DFT results

Q: What does PBEsol give for an interstitial In atom in zinc-blende AlAs in F-43m (most stable configuration on the diffusion path) (remark: a rival form or path lies close; not checked against measurements)?
A: The lowest principal elastic dipole moment at charge +3 and E_F = E_v (positive sign: defect expands the lattice) is 10.7 eV, the intermediate principal value of the elastic dipole tensor (positive = expansive) for charge state +3, Fermi level at the VBM is 12.0 eV and the maximum principal elastic dipole, charge +3, E_F − E_VBM = 0 (positive for expansion) is 12.1 eV.

Task: estimate the HSE06 result for a N–S defect pair (N_C–S_C) in 4H-SiC in P6_3mc (global-minimum configuration found for each charge state) (remark: not checked against measurements).
Answer: algebraically smallest eigenvalue of P_ij, the elastic dipole tensor, in the 0 charge state (positive if the crystal expands) 8.7 eV, middle principal value of the elastic dipole tensor P_ij at q = 0 (positive = expands the crystal) 12.5 eV and largest principal value of the elastic dipole tensor in charge state 0 (positive for lattice expansion) 21.1 eV

Task: estimate the DD-r2SCAN result for Os at the Ga position in CuAu-type In0.5Ga0.5As (ordered alloy, lowest-energy configuration for each charge state) (remark: not checked against measurements).
Answer: lowest principal elastic dipole moment at charge +1 and E_F = E_v (positive sign: defect expands the lattice) -2.3 eV, intermediate principal value of the elastic dipole tensor (positive = expansive) for charge state +1, Fermi level at the VBM 0.0 eV and maximum principal elastic dipole, charge +1, E_F − E_VBM = 0 (positive for expansion) 0.0 eV

Q: What does r2SCAN give for a Ca–vacancy defect pair (Ca_Ga–Va_N) in wurtzite GaN in P6_3mc (global-minimum configuration found for each charge state) (remark: not checked against measurements)?
A: The algebraically smallest eigenvalue of P_ij, the elastic dipole tensor, in the 0 charge state (positive if the crystal expands) is 5.0 eV, the middle principal value of the elastic dipole tensor P_ij at q = 0 (positive = expands the crystal) is 7.0 eV and the largest principal value of the elastic dipole tensor in charge state 0 (positive for lattice expansion) is 12.5 eV.

Task: estimate the HSE06 result for a La–N defect pair (La_Hf–N_O) in o-HfO2 in Pca2_1 (global-minimum configuration found for each charge state) (remark: not checked against measurements).
Answer: lowest principal elastic dipole moment at charge +2 and E_F = E_v (positive sign: defect expands the lattice) 14.4 eV, intermediate principal value of the elastic dipole tensor (positive = expansive) for charge state +2, Fermi level at the VBM 21.2 eV and maximum principal elastic dipole, charge +2, E_F − E_VBM = 0 (positive for expansion) 28.7 eV

Q: What does HSE06 give for a Cl–Zn defect pair (Cl_O–Zn_Ga) in β-Ga2O3 in C2/m (global-minimum configuration found for each charge state) (remark: not checked against measurements)?
A: The algebraically smallest eigenvalue of P_ij, the elastic dipole tensor, in the 0 charge state (positive if the crystal expands) is 10.4 eV, the middle principal value of the elastic dipole tensor P_ij at q = 0 (positive = expands the crystal) is 13.5 eV and the largest principal value of the elastic dipole tensor in charge state 0 (positive for lattice expansion) is 14.6 eV.

Q: What does r2SCAN give for an interstitial Co atom in zinc-blende BAs (most stable configuration on the diffusion path) (remark: not checked against measurements)?
A: The algebraically smallest eigenvalue of P_ij, the elastic dipole tensor, in the 0 charge state (positive if the crystal expands) is 6.2 eV, the middle principal value of the elastic dipole tensor P_ij at q = 0 (positive = expands the crystal) is 7.4 eV and the largest principal value of the elastic dipole tensor in charge state 0 (positive for lattice expansion) is 7.4 eV.

Task: estimate the PBEsol result for Sn on Zr's site next to a vacancy of Zr in rock-salt ZrN in Fm-3m (in the lowest form on its migration path) (remark: a rival form or path lies close; not checked against measurements).
Answer: minimum principal component of the elastic dipole tensor (positive = expansive) -1.5 eV, middle principal value of the elastic dipole tensor P_ij (positive = expands the crystal) -1.1 eV and largest eigenvalue of the defect force-dipole tensor (positive when the defect expands the lattice) -1.1 eV

Q: What does r2SCAN give for a Mg–vacancy defect pair (Mg_Al–Va_Al) in alpha-Al2O3 (global-minimum configuration found for each charge state) (remark: the spin is unsure; the supercell may bias an open shell's anisotropy; not checked against measurements)?
A: The lowest principal elastic dipole moment at charge -1 and E_F = E_v (positive sign: defect expands the lattice) is -2.8 eV, the intermediate principal value of the elastic dipole tensor (positive = expansive) for charge state -1, Fermi level at the VBM is 12.7 eV and the maximum principal elastic dipole, charge -1, E_F − E_VBM = 0 (positive for expansion) is 19.6 eV.

Task: estimate the r2SCAN result for a S–N defect pair (S_N–N_i) in wurtzite AlN in P6_3mc (global-minimum configuration found for each charge state) (remark: not checked against measurements).
Answer: algebraically smallest eigenvalue of P_ij, the elastic dipole tensor, in the 0 charge state (positive if the crystal expands) 21.4 eV, middle principal value of the elastic dipole tensor P_ij at q = 0 (positive = expands the crystal) 21.9 eV and largest principal value of the elastic dipole tensor in charge state 0 (positive for lattice expansion) 31.9 eV

Task: estimate the HSE06 result for a Ga–N defect pair (Ga_Si–N_O) in alpha-quartz SiO2 in P3_221 (global-minimum configuration found for each charge state) (remark: the supercell may bias an open shell's anisotropy; not checked against measurements).
Answer: algebraically smallest eigenvalue of P_ij, the elastic dipole tensor, in the 0 charge state (positive if the crystal expands) -0.2 eV, middle principal value of the elastic dipole tensor P_ij at q = 0 (positive = expands the crystal) 2.2 eV and largest principal value of the elastic dipole tensor in charge state 0 (positive for lattice expansion) 7.0 eV

Task: estimate the DD-r2SCAN result for a S–Zn defect pair (S_P–Zn_Ga) in zinc-blende GaP (global-minimum configuration found for each charge state) (remark: not checked against measurements).
Answer: algebraically smallest eigenvalue of P_ij, the elastic dipole tensor, in the 0 charge state (positive if the crystal expands) -0.2 eV, middle principal value of the elastic dipole tensor P_ij at q = 0 (positive = expands the crystal) 0.1 eV and largest principal value of the elastic dipole tensor in charge state 0 (positive for lattice expansion) 0.1 eV

Q: What does r2SCAN give for interstitial C in Si2N2O in Cmc21 (in the lowest form on its migration path) (remark: a rival form or path lies close; not checked against measurements)?
A: The lowest principal elastic dipole moment at charge -2 and E_F = E_v (positive sign: defect expands the lattice) is 5.7 eV, the intermediate principal value of the elastic dipole tensor (positive = expansive) for charge state -2, Fermi level at the VBM is 12.9 eV and the maximum principal elastic dipole, charge -2, E_F − E_VBM = 0 (positive for expansion) is 18.0 eV.

Q: What does r2SCAN give for an interstitial Ga atom in BN in F-43m (most stable configuration on the diffusion path) (remark: a rival form or path lies close; not checked against measurements)?
A: The lowest principal elastic dipole moment at charge +1 and E_F = E_v (positive sign: defect expands the lattice) is 39.3 eV, the intermediate principal value of the elastic dipole tensor (positive = expansive) for charge state +1, Fermi level at the VBM is 42.8 eV and the maximum principal elastic dipole, charge +1, E_F − E_VBM = 0 (positive for expansion) is 71.6 eV.

Q: What does HSE06 give for a Sr–H defect pair (Sr_La–H_i) in rhombohedral perovskite AlLaO3 (global-minimum configuration found for each charge state) (remark: rough, as the host's stress is far from linear; the pair may not be bound; not checked against measurements)?
A: The lowest principal elastic dipole moment at charge -2 and E_F = E_v (positive sign: defect expands the lattice) is -3.0 eV, the intermediate principal value of the elastic dipole tensor (positive = expansive) for charge state -2, Fermi level at the VBM is 13.5 eV and the maximum principal elastic dipole, charge -2, E_F − E_VBM = 0 (positive for expansion) is 16.6 eV.

Q: What does HSE06 give for a Bi–Te defect pair (Bi_Si–Te_Si) in diamond cubic Si in Fd-3m (global-minimum configuration found for each charge state)?
A: The lowest principal elastic dipole moment at charge +1 and E_F = E_v (positive sign: defect expands the lattice) is 14.3 eV, the intermediate principal value of the elastic dipole tensor (positive = expansive) for charge state +1, Fermi level at the VBM is 14.3 eV and the maximum principal elastic dipole, charge +1, E_F − E_VBM = 0 (positive for expansion) is 19.7 eV.

Task: estimate the HSE06 result for a S–Zn defect pair (S_O–Zn_i) in wurtzite ZnO in P6_3mc (global-minimum configuration found for each charge state) (remark: not checked against measurements).
Answer: lowest principal elastic dipole moment at charge +2 and E_F = E_v (positive sign: defect expands the lattice) 22.6 eV, intermediate principal value of the elastic dipole tensor (positive = expansive) for charge state +2, Fermi level at the VBM 24.9 eV and maximum principal elastic dipole, charge +2, E_F − E_VBM = 0 (positive for expansion) 25.4 eV

Task: estimate the r2SCAN result for a La–vacancy defect pair (La_Hf–Va_O) in ordered Hf0.5Zr0.5O2 in Pc (ordered alloy, lowest-energy configuration for each charge state) (remark: the supercell may bias an open shell's anisotropy; not checked against measurements).
Answer: algebraically smallest eigenvalue of P_ij, the elastic dipole tensor, in the 0 charge state (positive if the crystal expands) 10.2 eV, middle principal value of the elastic dipole tensor P_ij at q = 0 (positive = expands the crystal) 12.6 eV and largest principal value of the elastic dipole tensor in charge state 0 (positive for lattice expansion) 14.5 eV

Q: What does r2SCAN give for a Hf–O defect pair (Hf_In–O_i) in bixbyite In2O3 (global-minimum configuration found for each charge state) (remark: not checked against measurements)?
A: The lowest principal elastic dipole moment at charge +1 and E_F = E_v (positive sign: defect expands the lattice) is 4.6 eV, the intermediate principal value of the elastic dipole tensor (positive = expansive) for charge state +1, Fermi level at the VBM is 5.8 eV and the maximum principal elastic dipole, charge +1, E_F − E_VBM = 0 (positive for expansion) is 10.0 eV.

Task: estimate the HSE06 result for an interstitial Sb atom in α-quartz GeO2 in P3_121 (most stable configuration on the diffusion path) (remark: a rival form or path lies close; not checked against measurements).
Answer: lowest principal elastic dipole moment at charge +3 and E_F = E_v (positive sign: defect expands the lattice) -1.0 eV, intermediate principal value of the elastic dipole tensor (positive = expansive) for charge state +3, Fermi level at the VBM 2.6 eV and maximum principal elastic dipole, charge +3, E_F − E_VBM = 0 (positive for expansion) 9.8 eV

Task: estimate the r2SCAN result for a S–vacancy defect pair (S_O–Va_O) in zircon-type HfSiO4 (most stable configuration on the diffusion path) (remark: not checked against measurements).
Answer: algebraically smallest eigenvalue of P_ij, the elastic dipole tensor, in the 0 charge state (positive if the crystal expands) 1.2 eV, middle principal value of the elastic dipole tensor P_ij at q = 0 (positive = expands the crystal) 6.3 eV and largest principal value of the elastic dipole tensor in charge state 0 (positive for lattice expansion) 24.1 eV

Q: What does HSE06 give for a Zr–vacancy defect pair (Zr_Sc–Va_O) in bixbyite Sc2O3 (global-minimum configuration found for each charge state) (remark: not checked against measurements)?
A: The lowest principal elastic dipole moment at charge -1 and E_F = E_v (positive sign: defect expands the lattice) is 2.6 eV, the intermediate principal value of the elastic dipole tensor (positive = expansive) for charge state -1, Fermi level at the VBM is 3.8 eV and the maximum principal elastic dipole, charge -1, E_F − E_VBM = 0 (positive for expansion) is 7.1 eV.

Q: What does HSE06 give for a Ge–C defect pair (Ge_C–C_i) in cubic diamond (C) (global-minimum configuration found for each charge state)?
A: The lowest principal elastic dipole moment at charge +1 and E_F = E_v (positive sign: defect expands the lattice) is 42.1 eV, the intermediate principal value of the elastic dipole tensor (positive = expansive) for charge state +1, Fermi level at the VBM is 53.8 eV and the maximum principal elastic dipole, charge +1, E_F − E_VBM = 0 (positive for expansion) is 88.6 eV.

Q: What does r2SCAN give for In on Ge's site next to a vacancy of Ge in diamond-cubic Ge in Fd-3m (in its lowest form at each charge) (remark: the spin is unsure)?
A: The lowest principal elastic dipole moment at charge -1 and E_F = E_v (positive sign: defect expands the lattice) is -17.1 eV, the intermediate principal value of the elastic dipole tensor (positive = expansive) for charge state -1, Fermi level at the VBM is -2.1 eV and the maximum principal elastic dipole, charge -1, E_F − E_VBM = 0 (positive for expansion) is -2.1 eV.

Task: estimate the HSEsol result for a La–vacancy defect pair (La_Ca–Va_Ca) in α-CaF2 (global-minimum configuration found for each charge state) (remark: not checked against measurements).
Answer: lowest principal elastic dipole moment at charge -1 and E_F = E_v (positive sign: defect expands the lattice) 10.6 eV, intermediate principal value of the elastic dipole tensor (positive = expansive) for charge state -1, Fermi level at the VBM 11.6 eV and maximum principal elastic dipole, charge -1, E_F − E_VBM = 0 (positive for expansion) 12.7 eV

Q: What does r2SCAN give for a Cl–In defect pair (Cl_Se–In_Zn) in zinc-blende ZnSe (global-minimum configuration found for each charge state) (remark: not checked against measurements)?
A: The algebraically smallest eigenvalue of P_ij, the elastic dipole tensor, in the 0 charge state (positive if the crystal expands) is -0.6 eV, the middle principal value of the elastic dipole tensor P_ij at q = 0 (positive = expands the crystal) is 6.8 eV and the largest principal value of the elastic dipole tensor in charge state 0 (positive for lattice expansion) is 8.4 eV.

Q: What does r2SCAN give for a Mg–vacancy defect pair (Mg_Au–Va_Au) in Au in Fm-3m (most stable configuration on the diffusion path) (remark: a rival form or path lies close; the same calculation in PBEsol missed its lab check)?
A: The minimum principal component of the elastic dipole tensor (positive = expansive) is -8.4 eV, the middle principal value of the elastic dipole tensor P_ij (positive = expands the crystal) is -8.3 eV and the largest eigenvalue of the defect force-dipole tensor (positive when the defect expands the lattice) is -8.3 eV.

Q: What does HSE06 give for a Cl–Ta defect pair (Cl_O–Ta_Zr) in monoclinic ZrO2 (global-minimum configuration found for each charge state) (remark: the supercell may bias an open shell's anisotropy; not checked against measurements)?
A: The algebraically smallest eigenvalue of P_ij, the elastic dipole tensor, in the 0 charge state (positive if the crystal expands) is -1.4 eV, the middle principal value of the elastic dipole tensor P_ij at q = 0 (positive = expands the crystal) is 3.1 eV and the largest principal value of the elastic dipole tensor in charge state 0 (positive for lattice expansion) is 18.1 eV.

Task: estimate the DD-r2SCAN result for a Sn–vacancy defect pair (Sn_Ga–Va_Ga) in zinc-blende GaAs in F-43m (global-minimum configuration found for each charge state).
Answer: algebraically smallest eigenvalue of P_ij, the elastic dipole tensor, in the 0 charge state (positive if the crystal expands) -2.8 eV, middle principal value of the elastic dipole tensor P_ij at q = 0 (positive = expands the crystal) -1.9 eV and largest principal value of the elastic dipole tensor in charge state 0 (positive for lattice expansion) 2.6 eV